Q: What does r²SCAN+rVV10 give for hexagonal antiperovskite NaBa3N?
A: The magnetic moment is 0.00 Bohr magnetons per atom.

Task: estimate the HSE06 with spin–orbit coupling result for In0.9375Ga0.0625Sb/In0.1875Al0.8125Sb on In0.5Al0.5Sb(110).
Answer: VBO (In0.9375Ga0.0625Sb − In0.1875Al0.8125Sb) 0.428 eV and theoretical bandgap of In0.9375Ga0.0625Sb 0.141 eV

Task: estimate the HSE06 hybrid DFT result for In-site Cr (CrIn) in amorphous InGaZnO4 (remark: this method missed its lab check; a learned potential made the glass; only 3 of 6 sites gave a value; often inside a band).
Answer: σ[ε_vert(+2→+3) − E_VBM] over sites 0.27 eV

Q: What does r2SCAN meta-GGA give for rhombohedral PtVS2 in R-3m, #166?
A: The visible transmittance T_vis at a film thickness of 10 nm is 28 %.

Q: What does r2SCAN meta-GGA give for hexagonal Zr3IrAu2Zn3 in P-62m, #189?
A: The abs(CQ) for Ir is 726 MHz, the max. NQR freq. (Ir) is 363 MHz, the Au-site Vzz is 31.6 ×10²¹ V/m², the asymmetry parameter of the electric field gradient at Au is 0.00, the abs(CQ) for Au is 418 MHz and the max. NQR freq. (Au) is 209 MHz.

Q: What does r²SCAN+U give for rhombohedral SrBiFeTiO6 in R3, #146?
A: The rms displacement of Sr along c at 298 K is 0.086 Å, the rms displacement of Sr perpendicular to c at 298 K is 0.084 Å, the rms displacement of Bi along c at 298 K is 0.066 Å, the rms displacement of Bi perpendicular to c at 298 K is 0.089 Å, the rms displacement of Fe along c at 298 K is 0.070 Å and the rms displacement of Fe perpendicular to c at 298 K is 0.068 Å.

Q: What does r²SCAN with HSE06 band edges give for a titanium dopant on a niobium site (Ti_{Nb}) in monoclinic GeNb2O6 in Cc, #9 (4a (0.16, 0.25, 0.38), allowed μi giving the lowest defect ΔHf)?
A: The energy of defect formation with the Fermi level at the gap centre is 0.73 eV.

Task: estimate the r2SCAN meta-GGA result for YBiIrO6 in P-31c.
Answer: Ir-site Vzz 3.96 ×10²¹ V/m², asymmetry parameter of the electric field gradient at Ir 0.00, abs(CQ) for Ir 78.2 MHz and max. NQR freq. (Ir) 39.1 MHz

Task: estimate the r²SCAN with spin–orbit coupling result for AgCuAl2O4 in P-6m2 (remark: The undoped crystal's own electrons and holes change the coefficient by 10 μV/K or more up to 10¹⁸ per cm³ at 900 K, and the second set's often at heavier doping and lower temperature too. Those values hang on the gap, and on giving electrons and holes the same relaxation time. r2SCAN usually makes a gap too narrow. HSE06 gives these bands a gap of 2.34 eV).
Answer: thermoelectric power of the undoped crystal parallel to the a axis at 600 K 38 uV/K and intrinsic c-axis thermopower at 600 K -1098 uV/K

Q: What does r²SCAN+rVV10 give for triclinic CsAgCu2Br6 in P-1, #2?
A: The Cu–Br nearest-neighbor distance is 2.36 Å, the Ag–Br nearest-neighbor distance is 2.62 Å and the Cs–Br nearest-neighbor distance is 3.62 Å.

Task: estimate the r2SCAN meta-GGA result for the 197Au Mössbauer spectrum of tetragonal Sc3FeAu2 in P4/mmm, #123.
Answer: ΔEQ(Au) -1.02 mm/s, Au-site Vzz -9.64 ×10²¹ V/m² and asymmetry parameter of the electric field gradient at Au 0.00

Task: estimate the HSE06 with spin–orbit coupling result for rhombohedral Bi2Ge3S6 in R3m, #160.
Answer: intrinsic thermopower at 300 K with a scattering rate proportional to the density of states -8 uV/K and intrinsic thermopower at 600 K with a scattering rate proportional to the density of states 3 uV/K